formula; system; functional; remark; ΔEel for the reaction [eV]; Gibbs reaction energy at 200 °C, all gases at 1 bar each [eV]; Gibbs reaction energy at 300 °C, all gases at 1 bar each [eV]; Gibbs reaction energy at 400 °C, all gases at 1 bar each [eV]
reaction 4 [Al(N(CH3)2)3]2(g) + TaI5(g) → Al3Ta(s) + 5 Al(N(CH3)2)2I(g) + 7 HN(CH3)2(g) + 7 CH3NCH2(g); -; rev-vdW-DF2; this method missed its lab check, putting depositions too far uphill; 16.39; 3.55; 1.07; -1.39
reaction 13/3 [Al(CH3)2Cl]2(g) + TiI4(g) → Al3Ti(s) + 13/3 Al(CH3)Cl2(g) + 4/3 AlI3(g) + 13 CH3(g); -; rev-vdW-DF2; this method missed its lab check, putting depositions too far uphill; 28.90; 18.08; 16.13; 14.21
reaction Co(acac)2(g) + Si2H6(g) → CoSi2(s) + CH3CHCHC(CH3)O(g) + CH3CCH(g) + HCHO(g) + CO(g) + 2 H2(g) + H2O(g); acac: acetylacetonate; RPBE//rev-vdW-DF2; this method missed its lab check, putting depositions too far uphill; 1.59; -2.17; -2.89; -3.62
reaction Rh(acac)3(g) + 3/2 SiH4(g) → Rh(s) + 3/2 SiH3OC(CH3)(CHC(CH3)(O))(g) + 3/2 Hacac(g); Hacac: acetylacetone (enol), acac: acetylacetonate; rev-vdW-DF2; this method missed its lab check, putting depositions too far uphill; -1.05; -1.72; -1.87; -2.02
deposition of NiSi2(s) from Ni(PF3)4(g) and 2 SiH4(g), releasing 4 PF3(g) and 4 H2(g); -; optB88-vdW//rev-vdW-DF2; this method missed its lab check, putting depositions too far uphill; 0.78; -2.77; -3.43; -4.09
reaction of MoCl4 gas with 2 HCHO gas to form solid molybdenum, 2 CO(g) and 4 HCl(g); -; RPBE//rev-vdW-DF2; this method missed its lab check, putting depositions too far uphill; 1.39; -0.71; -1.09; -1.46
the reaction 3/2 MoSi2(s) + MoOCl4(g) → 1/2 Mo5Si3(s) + 1/2 SiO2(s) + SiCl4(g); -; r²SCAN+rVV10//rev-vdW-DF2; this method missed its lab check, putting depositions too far uphill; -3.98; -3.83; -3.80; -3.78
reaction 3 Ir(C2H4)2Cp(g) + SiHCl3(g) + 5/2 H2(g) → Ir3Si(s) + 3 CpH(g) + 6 C2H4(g) + 3 HCl(g); -; optB88-vdW//rev-vdW-DF2; this method missed its lab check, putting depositions too far uphill; 0.60; -3.84; -4.74; -5.61
reaction 1/2 [ScCl3]2(g) + 3 [AlI3]2(g) + 6 H2(g) → Al3Sc(s) + 3 AlClI2(g) + 12 HI(g); -; rev-vdW-DF2; this method missed its lab check, putting depositions too far uphill; 14.31; 9.78; 8.95; 8.13
reaction Ru(dmpd)2(g) + 28 N2O(g) → Ru(s) + 14 CO2(g) + 11 H2(g) + 28 N2(g); dmpd: 2,4-dimethylpentadienyl; optB88-vdW//rev-vdW-DF2; this method missed its lab check, putting depositions too far uphill; -64.67; -83.84; -87.16; -90.56
the reaction Ir(EtCp)(cod)(g) + 2 chd(g) → Ir(s) + cyclo[C(CHCH3)CHCHCHCH](g) + 10/3 C6H6(g) + 9/2 H2(g); chd: 1,3-cyclohexadiene, cod: 1,5-cyclooctadiene; optB88-vdW//rev-vdW-DF2; this method missed its lab check, putting depositions too far uphill; 0.76; -4.07; -4.86; -5.67
the reaction WOCl4(g) + 5 SiH2I2(g) → WSi2(s) + 2 SiCl2(g) + SiO(g) + 10 HI(g); -; rev-vdW-DF2; this method missed its lab check, putting depositions too far uphill; 7.56; 2.67; 1.77; 0.86
reaction Pt(CH3)2(cod)(g) + 2 SiH3Cl(g) → PtSi(s) + SiCl2(g) + 4 C2H2(g) + 5 H2(g) + 2 CH3(g); cod: 1,5-cyclooctadiene; optB88-vdW//rev-vdW-DF2; this method missed its lab check, putting depositions too far uphill; 12.64; 5.02; 3.68; 2.33
the reaction Ni(tmeda)Cl2(g) + 11/3 AlH3(N(CH3)3)(g) → NiAl3(s) + 2/3 AlCl3(g) + tmeda(g) + 11/3 N(CH3)3(g) + 11/2 H2(g); tmeda: tetramethylethylenediamine; optB88-vdW//rev-vdW-DF2; this method missed its lab check, putting depositions too far uphill; -2.25; -6.30; -7.07; -7.85
reaction 3 Ir(EtCp)(cod)(g) + 5 SiH2Cl2(g) → Ir3Si5(s) + 3 cyclo[C(CHCH3)CHCHCHCH](g) + 3 CHCCCH(g) + 6 C2H2(g) + 21/2 H2(g) + 10 HCl(g); cod: 1,5-cyclooctadiene; r²SCAN+rVV10//rev-vdW-DF2; this method missed its lab check, putting depositions too far uphill; 37.01; 15.93; 12.24; 8.51
the reaction Mo(CO)6(g) + 2 SiHCl3(g) + 2 H2(g) → MoSi2(s) + 6 CO(g) + 6 HCl(g); -; RPBE//rev-vdW-DF2; this method missed its lab check, putting depositions too far uphill; 7.43; 2.39; 1.41; 0.45
reaction Ni(iPr-dad)2(g) + 1/2 Si2Cl6(g) + 3/2 H2(g) → NiSi(s) + 4 CH3C(CH2)NH2(g) + 2 C2H2(g) + 3 HCl(g); iPr-dad: 1,4-diisopropyl-1,4-diazabutadiene; RPBE//rev-vdW-DF2; this method missed its lab check, putting depositions too far uphill; 5.23; -0.26; -1.32; -2.39
reaction 2 NiAl(s) + AlH(CH3)2(g) → Ni2Al3(s) + 1/4 C(s) + 7/4 CH4(g); -; r²SCAN+rVV10//rev-vdW-DF2; this method missed its lab check, putting depositions too far uphill; -2.14; -2.07; -2.08; -2.09
reaction RhCp(CO)2(g) + 2 Al(CH3)3(g) → RhAl(s) + AlCp(g) + 2/3 CH2CHCCH(g) + 2 CO(g) + H2(g) + 10/3 CH4(g); -; rev-vdW-DF2; this method missed its lab check, putting depositions too far uphill; 0.51; -2.33; -2.86; -3.38
reaction 3 MoI4(g) + 7 SiHCl3(g) + H2(g) → Mo3Si(s) + 6 SiCl2I2(g) + 9 HCl(g); -; rev-vdW-DF2; this method missed its lab check, putting depositions too far uphill; 1.12; -1.17; -1.63; -2.07
reaction 2 Ru(dmbd)(CO)3(g) + 3/2 Si2H6(g) → Ru2Si3(s) + 6 C2H2(g) + 6 CO(g) + 17/2 H2(g); dmbd: 2,3-dimethylbutadiene; rev-vdW-DF2; this method missed its lab check, putting depositions too far uphill; 17.36; 4.41; 2.10; -0.21
reaction 3 Rh(CH2CHCH2)(CO)2(g) + 8 SiH3Cl(g) → Rh3Si4(s) + 3 CH3CHCH2(g) + 4 SiCl2(g) + 6 CO(g) + 21/2 H2(g); -; optB88-vdW//rev-vdW-DF2; this method missed its lab check, putting depositions too far uphill; 2.13; -5.92; -7.47; -9.01
reaction Ti(N(CH3)2)4(g) + 2 SiH2Cl2(g) → TiSi2(s) + 4 CH3NCH2(g) + 2 H2(g) + 4 HCl(g); -; r²SCAN+rVV10//rev-vdW-DF2; this method missed its lab check, putting depositions too far uphill; 8.57; 3.36; 2.43; 1.49
the reaction 3 NiCp(NO)(g) + SiCl4(g) + 7/2 H2(g) → Ni3Si(s) + 3 CpH(g) + 3 NO(g) + 4 HCl(g); -; r²SCAN+rVV10//rev-vdW-DF2; this method missed its lab check, putting depositions too far uphill; 3.85; 1.71; 1.26; 0.81
the reaction 5 TiSi(s) + Si2Cl6(g) → 7/2 TiSi2(s) + 3/2 TiCl4(g); -; optB88-vdW//rev-vdW-DF2; this method missed its lab check, putting depositions too far uphill; -0.66; -1.17; -1.27; -1.36
reaction Co(CH2CHCH2)(CO)3(g) + Al(C2H5)3(g) → CoAl(s) + 9/2 C2H4(g) + 3 CO(g) + H2(g); -; rev-vdW-DF2; this method missed its lab check, putting depositions too far uphill; 4.18; -0.57; -1.45; -2.31
reaction 5 TaF5(g) + 37/8 Si2Cl6(g) + 111/8 H2(g) → Ta5Si3(s) + 25/4 SiF4(g) + 111/4 HCl(g); -; optB88-vdW//rev-vdW-DF2; this method missed its lab check, putting depositions too far uphill; 13.14; 6.53; 5.15; 3.79
reaction 4 Al(C2H5)3(g) + TiCl4(g) → Ti(s) + 4 Al(C2H5)2Cl(g) + 4 C2H4(g) + 2 H2(g); -; rev-vdW-DF2; this method missed its lab check, putting depositions too far uphill; 3.51; -0.30; -0.99; -1.66
reaction TiBr4(g) + 11/6 (CH3)2NNH2(g) → TiN(s) + 11/6 CH3NCH2(g) + 1/6 N2(g) + 4 HBr(g) + 1/2 NH3(g); -; RPBE//rev-vdW-DF2; this method missed its lab check, putting depositions too far uphill; 1.71; -1.37; -1.88; -2.39
reaction 4 TaSi2(s) + Ta((CH3)3CN)(N(CH3)2)3(g) → Si3N4(s) + 5 SiC(s) + 5 TaC(s) + 27/2 H2(g); -; optB88-vdW//rev-vdW-DF2; this method missed its lab check, putting depositions too far uphill; -8.12; -17.37; -18.67; -20.01
net deposition reaction TaI5 (g) + 13⁄12 Si3H8 (g) -> TaSi2 (s) + 5⁄4 SiI4 (g) + 13⁄3 H2 (g); -; rev-vdW-DF2; this method missed its lab check, putting depositions too far uphill; -1.93; -3.66; -3.98; -4.30
reaction 16/3 CuAl2(s) + [CuCl]4(g) → 28/3 CuAl(s) + 2/3 [AlCl3]2(g); -; r²SCAN+rVV10//rev-vdW-DF2; this method missed its lab check, putting depositions too far uphill; -7.93; -7.28; -7.15; -7.01